DFT-PBEsol run on α-cristobalite SiO2(101) with 4.9 single silanols per nm², band of the antisymmetric deformation of CH3 bonded to C (4 modes per cell) at the reacting site after the step O-H* + Hf(MeCp)2Me(OMe) → O-Hf(MeCp)2Me* + MeOH, 1.6 nm² cell (remark: not checked against measurements; the product may have lower forms; rough, from few k-points) finished: in-plane IR intensity per cell (x + y) = 32 km/mol
r2SCAN ΔSCF on r2SCAN+rVV10 geometries run on uncovered (111) face of rhodium, O atom (bonded to N) of intact adsorbed Co(CO)3(NO), coverage 1.01 per nm² (remark: its lab check passed, but had no case like this; at best metastable, as a reacted form is lower; a charge-transfer final state, so the main line may lie higher) finished: O 1s BE (vs. E_F, one-point calibration to experiment) = 532.70 eV
ωB97X-D3(BJ) run on activated complex in the gas-phase protolytic reaction between Ga(CH₃)₂Cl and HCl that yields Ga(CH₃)Cl₂ and CH₄, singlet path finished: magnitude of ν_imag = 1052 1/cm, q_Hirshfeld (first reactant fragment) = 0.03 e
DFT-r2SCAN run on diffusion of F along the (11-22)[1-100] symmetric tilt GB in hcp Ru (remark: this method missed its lab check) finished: total activation energy for diffusion along [1-100] = 2.48 eV, total activation energy for diffusion along [11-2-3] = 1.75 eV, activation energy difference relative to bulk diffusion, along the easiest direction = -0.19 eV, ΔQ + E_seg for the direction of lowest activation energy, with ΔQ = Q_gb − Q_bulk = -1.17 eV
DFT-r2SCAN run on diamond (Fd-3m) with Sb on 1.56% of the C sites (2.8×10²¹ cm⁻³), periodic array of neutral dopants, at the undoped r2SCAN lattice (remark: not checked against measurements) finished: change in Fermi level penetration into the conduction band caused by the spin–orbit interaction (undoped host, rigid-band model, matched electron concentration) = 0.000 eV
RPBE ΔSCF on r2SCAN+rVV10 geometries run on clean (010) face of orthorhombic NiSi (Pnma, shortest axis b), W atom (bonded to 4 N, and to Ni of the surface) of intact adsorbed W(NtBu)2(NMe2)2, coverage 0.44 per nm² (remark: its lab check passed, but had no case like this; the thin slab distorts; the surface is metastable, as it has a lower form; partly dissociated, with a bond stretched by over 18%; its calibration, in a metal, may not carry over; less sure for a transition metal in a compound) finished: W 4f7/2 BE (vs. E_F, one-point calibration to experiment) = 32.41 eV
PBEsol on HSE06 geometries run on diamond cubic silicon (space group Fd-3m), vanadium interstitial paired with substitutional Au, charge +2, spin 1, about C2v symmetry finished: spin population summed over all Au atoms = -0.04 electrons, spin population summed over all Si atoms = 0.74 electrons, spin population summed over all V atoms = 1.30 electrons
r2SCAN molecular dynamics run on silicon nitride (Si₃N₄), PKA on the N sublattice, β-Si3N4 structure, on a threefold axis, bonded to 3 Si, 182-atom cell at 0 K, kicked about 3° off the line of one of its bonds, towards that neighbour, 3° from pointing at a bonded neighbour, 87° from the c axis, on a line that passes 0.1 Å from the Si atom 1.7 Å ahead finished: peak displacement of the struck atom (11.9 eV recoil) = 0.66 Å, peak displacement of the struck atom (14.3 eV recoil) = 0.78 Å, peak displacement of the struck atom (17.2 eV recoil) = 0.92 Å, peak displacement of the struck atom (20.6 eV recoil) = 1.09 Å, peak displacement of the struck atom (24.8 eV recoil) = 1.31 Å, peak displacement of the struck atom (29.7 eV recoil) = 1.67 Å
DFT-r2SCAN run on In-Zn-O in the amorphous phase (In:Zn at. ratio 1:5), Zn atom (bonded to 4 O; 3.87 Å from the defect) at an O vacancy (charge +2; the missing O was bonded to 1 In and 3 Zn; nearest metals Zn at 2.2 Å, In at 2.3 Å, Zn at 2.3 Å, Zn at 2.5 Å and Zn at 3.3 Å) (remark: not checked against measurements; a learned potential made the glass; without the cell's charged background, about 0.2 eV higher per unit of positive charge; with the core hole its sign may differ) finished: initial-state contribution to the Zn 1s binding energy shift from the average over Zn atoms in the defect-free film = 0.03 eV, ΔE_B(Zn 1s, initial state) with respect to the same site in the defect-free cell = 0.12 eV
DFT-HSE06 run on beta-gallium oxide, H interstitial paired with a Ga monovacancy, on the Ga site with 4 O neighbours at a mean 1.84 Å, net spin 2 μB at charge 0 and 1 μB at charge -1, in a metastable form at charge 0 (remark: one charge is never the lowest (negative U); the spin is unsure; the carrier changes its orbital on the way; the host also self-traps holes; from an extrapolated curve; such barriers missed their lab check, and real ones can be far lower) finished: E_b,p (classical, CC diagram, q = -1 before capture) = 0.00 eV
TASK on r2SCAN geometries run on MgZnO₂ (Pmc21) with 12.5% of the Zn sites occupied by Hf (2.6×10²¹ cm⁻³), ordered alloy, periodic array of neutral dopants, at the undoped r2SCAN lattice, no spin-orbit coupling (remark: not checked against measurements; the host is distorted throughout the cell; the conduction band edge is ill-defined) finished: conduction band edge shift ΔE_c on doping (lowest split level) = -1.548 eV, CB-edge spectral weight in the lowest split level = 41 %, doping-induced energy shift of the second level from the bottom of the split CB edge manifold = 1.229 eV, spectral weight of the second-lowest level of the split conduction band edge = 48 %
transition-state theory on HSE06-D3(BJ)//r2SCAN+rVV10 run on β-ZrF4(-111), ligand transfer F* + AlCl(CH3)2 → Cl* + AlF(CH3)2, which hands Cl to a top Zr atom (originally bonded to 6 F), 1.80 nm² cell (remark: r2SCAN+rVV10 missed its lab check on barriers; a barrierless path may exist; a higher saddle may lie on the way; a lower path may exist; the products lie above the transition state) finished: log10 of the pseudo-first-order rate constant in s⁻¹ per free site, from the gas at 1 Torr and 350 °C = 4.3, log10 of the kinetic constant in s⁻¹ for the adsorbed molecule passing over the barrier at 150 °C = 4.3, log10 of the kinetic constant in s⁻¹ for the adsorbed molecule passing over the barrier at 250 °C = 6.0, log10 of the kinetic constant in s⁻¹ for the adsorbed molecule passing over the barrier at 350 °C = 7.2
B3LYP-D4/C-PCM run on second intermediate in the aqueous cleavage of the Ge-O bond of Ge(OH)F2-OSiH3 (a cluster model of SiGe's oxide) by acid hydrolysis with H3O⁺, 3 further explicit waters, etchant at 1 mol/L, associative path; at this point: adduct finished: d(Ge–O) for the bond to the leaving group = 1.775 Å
r2SCAN + T-matrix run on cubic indium oxide, Al interstitial, charge +3 (remark: not checked against measurements; the defect's scattering is probably a little low; a charged defect's resonance can depend on the cell's size) finished: lowest resonance frequency of phonon scattering from scattering phase shifts, sharp and broad resonances alike = 1.9 THz
PBE0-D3(BJ)//ωB97X-D3(BJ) run on the reactant complex of the gas-phase ligand exchange Ta((CH3)3CN)(N(CH3)2)3 + BH3 → TaH((CH3)3CN)(N(CH3)2)2 + BH2N(CH3)2, singlet (remark: not checked against measurements) finished: ΔH_298 with respect to the isolated reactants = -182.8 kJ mol⁻¹
DFT-r2SCAN run on Al-doped layered hexagonal Zn₀.₆₇Mg₀.₃₃O with charge-compensating cation vacancies (Al on 8.33%, vacancies on 4.17% of cation sites), layers held flat, stress-free, one quasi-random Zn26Mg16Al4O48 cell (remark: not checked against measurements) finished: total energy difference with respect to the wurtzite phase = 15.0 meV per formula unit